Within rev-vdW-DF2, Ge2SeTe (Pmn2_1) (remark: doubtful: the gap is so narrow that the bands may be inverted) is found to have an electron effective mass of 0.24 electron masses.
Sr3HfZr2O9 (P4/mmm) was studied in r2SCAN, where its electron effective mass equals 0.52 electron masses.
Al3P2As (I-4m2) was studied in optB88-vdW (remark: doubtful), where its electron effective mass equals 0.34 electron masses.
Within r2SCAN, Ti2ScKO6 (Pmm2) (remark: doubtful) is found to have an electron effective mass of 1.47 electron masses.
Within PBE, BiNa2SbO6 (R3) (+2% (0001) biaxial strain) is found to have an electron effective mass of 0.41 electron masses.
As2Se3 (C2/m) was studied in LDA, where its electron effective mass equals 0.20 electron masses. When As2Se3 (phase not stated) is measured, the electron mass is 0.36 m_e.
GeSi2 (P3m1) was studied in GFN1-xTB (tight binding), where its electron effective mass equals 0.32 electron masses.
lead(II) zirconate (I4/mcm) was studied in WC, where its electron effective mass equals 0.30 electron masses.
Within PBE+D3(BJ), Mo2SeTe3 (P3m1) (-2.25% (0001) biaxial strain, out-of-plane dimension fixed) is found to have an electron effective mass of 0.40 electron masses.
Within r2SCAN, HfZrTi2O8 (Cmm2) (+1% uniaxial strain along [100], other dimensions held) (remark: doubtful) is found to have an electron effective mass of 3.36 electron masses.
Within GLLB-SC, WTeMo2O12 (P4) (-1.5% (100) biaxial strain) (remark: doubtful) is found to have an electron effective mass of 0.37 electron masses.
GeSi2N4 (R3m) was studied in LDA, where its electron effective mass equals 0.37 electron masses.
Within GLLB-SC, Li8GeO6 (R-3) (+0.8% (0001) biaxial strain) is found to have an electron effective mass of 0.73 electron masses.
LaBiAl2O6 (Imm2) was studied in PBE, where its electron effective mass equals 0.38 electron masses.
Within PBE+D4, Al3InPAs3 (Pm) is found to have an electron effective mass of 0.29 electron masses.
A two-dimensional structure of Ga5InTe6 (biaxial in-plane strain ε = +2.4%) was studied in PBEsol, where its electron effective mass equals 0.22 electron masses.
Within GLLB-SC, Ge2Y2Te5 (P-3m1) (uniaxial strain ∥ [1-100]: -1.5%, transverse dimensions constant) is found to have an electron effective mass of 0.45 electron masses.
Within LAK, CdPbSSe (R3m) (-1.5% (0001) biaxial strain) is found to have an electron effective mass of 0.35 electron masses.
Within r2SCAN+rVV10, InGa3Se4 (P3m1) is found to have an electron effective mass of 0.13 electron masses.
Within PBEsol, Hf2ZrBa3O9 (P4/mmm) (-0.5% (001) biaxial strain) is found to have an electron effective mass of 0.50 electron masses.
MoSeTe (P6_3mc) was studied in LDA, where its electron effective mass equals 0.53 electron masses.
columbite-type magnesium metaniobate (sheared by +0.75% between the [100] and [010] axes) was studied in PBEsol (remark: doubtful), where its electron effective mass equals 3.04 electron masses.
Pt3Ni3Zr4Hf2Ge6 (P-4m2) (sheared by +2.25% between the [100] and [001] axes) was studied in PBEsol, where its electron effective mass equals 0.60 electron masses.
Zn2Cd2STe3 (Cm) was studied in PBEsol, where its electron effective mass equals 0.08 electron masses.